DFT results

A neutral N vacancy (next to 2 In, 3 Sc and 1 Y) in YSc4InN6 in Pm (24-atom cell) was studied in hybrid DFT (HSE06), where its computed maximum bandgap in the neighbourhood of the Fermi energy equals 0.963 eV and its computed energy of the lowest unoccupied state relative to the highest occupied state equals 0.000 eV.
TiVZn6 in P-6m2 was studied in hybrid DFT (HSE06), where its N(E) within ~0.4 eV of EF equals 0.391 states/eV per atom.
The (001) surface plane of MnPd4 in I4/m, tetragonal (7.8 Å film) was studied in DFT (r2SCAN) (remark: not the ground state), where its net spin moment equals 1.05 μB per atom.
Within HISS, LaScPtNiZn4 in Amm2, orthorhombic is found to have a computed band gap Eg of 0.00 eV.
Within TM, a neutral Se interstitial in ordered PbS0.6Se0.2Te0.2 in Imm2, orthorhombic (30-atom cell, from the pure elements) (remark: doubtful: it includes the strain energy of another functional's geometry) is found to have a formation energy E_f of 0.87 eV.
Within DFT-LDA, Ba2PtAl in R3m, rhombohedral (remark: doubtful) is found to have a Fermi-surface average of vF of 2.603 10⁵ m/s.
A sheet of 2H-TaS2 (2 layers) was studied in rev-vdW-DF2 (remark: doubtful: the average over energy may be far from the value at the Fermi level itself, and can even change the other way), where its N(E) within ~0.2 eV of EF equals 0.791 states/eV per atom.
A Zn substitutional on Cu in La2Cu2O5 in Pbam, orthorhombic (1 in 8) was studied in r2SCAN+SOC (remark: doubtful: it includes the strain energy of another functional's geometry), where its substitution energy E_sub equals -1.26 eV.
Measurements on undoped ZnSnO3 (R3c) find a band gap of 3.4 eV. A Mg substitutional on Zn in LiNbO3-type ZnSnO3 (1 in 8) was studied in hybrid DFT (HSE06), where its computed maximum bandgap in the neighbourhood of the Fermi energy equals 3.250 eV and its computed energy of the lowest unoccupied state relative to the highest occupied state equals 3.250 eV.
A Ga substitutional on Si (site 3 of 5) in Ge2Si5C in P3m1, trigonal (5% Ga) was studied in rMS-RPBEl, where its N(E) within ~0.4 eV of EF equals 0.096 states/eV per atom.
Within r2SCAN+rVV10, SnTe5 in Cmcm, orthorhombic is found to have a N(E) within ~0.4 eV of EF of 0.595 states/eV per atom.
A Bi substitutional on S in TaSnSSe3 in P3m1, trigonal (1 in 4) was studied in rev-vdW-DF2, where its N(E) within ~0.4 eV of EF equals 0.372 states/eV per atom.
The (11-20) surface plane of ordered InP0.8As0.2 in R-3m, rhombohedral (3.9 Å film) was studied in HISS, where its E_vac − E_VBM equals 4.98 eV.
Within DFT (PBEsol), a Si substitutional on As in Ga4N2PAs in Amm2, orthorhombic (1 in 6) (remark: doubtful) is found to have a substitution energy E_sub of 1.03 eV.
The (100) surface plane of Ir2Co in C2/m, monoclinic (9.3 Å film) was studied in PBEsol+DMFT, where its largest paramagnetic-state d-shell local moment at long times equals 0.776 Bohr magnetons, its largest instantaneous d-electron local moment equals 1.646 Bohr magnetons and its quasi-particle mass in units of the bare band mass equals 1.590.
Within AM05, a neutral Au antisite on the Sn site (site 2 of 3) in AuCu5Sn3Bi3 in P3m1, trigonal (36-atom cell) is found to have a N(E) within ~0.4 eV of EF of 0.380 states/eV per atom.
MnCo2In in Fm-3m, cubic was studied in hybrid DFT (HSE06), where its net spin moment equals 1.74 μB per atom.
Within r2SCAN+D3(BJ)-ATM, YGe2NbO6 in Amm2 is found to have a volume of 14.8 Å³ per atom.
Within DFT-LDA, Cu3AsS4 in P-43m, cubic is found to have a N(E) within ~0.4 eV of EF of 0.407 states/eV per atom.
Within DFT (r2SCAN), a Ge substitutional on P (site 4 of 8) in ordered Ga0.625Al0.375P in Cm, monoclinic (1 in 16) is found to have a lattice parameter a of 25.54 angstrom, a cell parameter along the b axis of 3.870 angstrom, a cell length c of 6.683 angstrom, an average bond length at the dopant site (4 nearest neighbors) of 2.436 angstrom and an atomic volume change ΔΩ/Ω0 of 0.917 %.
Within hybrid DFT (HSE06), the (10-11) surface plane of V4Cr in R-3m, rhombohedral (13.8 Å film) is found to have a computed band gap Eg of 0.00 eV.
Measurements on InP (F-43m) find an electron affinity of 4.4 eV (approximate value). The (001) surface plane of InP in P42/mnm, tetragonal (10.4 Å film) was studied in hybrid DFT (HSE06), where its CBM depth below vacuum equals 4.08 eV.
Rh2In2Sn in P-3m1, trigonal was studied in DFT (PBEsol), where its volume equals 18.8 Å³ per atom.
Within MACE-MPA-0 (machine-learned potential), Ca2GeTe3 in Immm is found to have a bulk modulus B of 42 GPa.